{"compound": "Fr2HgF2Cl2", "space_group": "I4/mmm, No. 139", "system": "(001) slab, d_slab = 8.0 Å", "method": "HSE06", "ionization energy [eV]": 6.4}